Li3Bi-type sodium nitride; DFT (r2SCAN); net magnetization: 0.00 μB per atom
tetragonal Fe2CdS4 [P-421m, tetragonal]; DFT (r2SCAN); ΔH_f: -0.51 eV/atom